Calculated properties

With DFT (PBE), we obtain for linnaeite (cobalt(II,III) sulfide) a heat of formation of -0.44 eV per atom. In the lab, it shows a formation enthalpy of -359.2 kJ/mol (298 K).